Q: What does binary-encounter-Bethe (BEB) theory on Hartree-Fock orbitals with an ωB97M-V threshold give for gaseous SnCl(NH2) (name: amidochlorotin) (remark: not checked against measurements)?
A: The total electron-impact ionization cross section at 10 eV is 0.0611 Å², the total electron-impact ionization cross section at 12 eV is 0.586 Å², the total electron-impact ionization cross section at 15 eV is 2.14 Å², the total electron-impact ionization cross section at 20 eV is 4.52 Å², the total electron-impact ionization cross section at 30 eV is 7.49 Å² and the total electron-impact ionization cross section at 50 eV is 9.59 Å².

Q: What does binary-encounter-Bethe (BEB) theory on Hartree-Fock orbitals with an ωB97M-V threshold give for gaseous WHF2 (name: difluorohydridotungsten) (remark: not checked against measurements; Hartree-Fock's electronic state may differ from DFT's; a ground state's spin is unsure)?
A: The total electron-impact ionization cross section at 10 eV is 0.0760 Å², the total electron-impact ionization cross section at 12 eV is 0.284 Å², the total electron-impact ionization cross section at 15 eV is 0.848 Å², the total electron-impact ionization cross section at 20 eV is 2.02 Å², the total electron-impact ionization cross section at 30 eV is 4.14 Å² and the total electron-impact ionization cross section at 50 eV is 5.99 Å².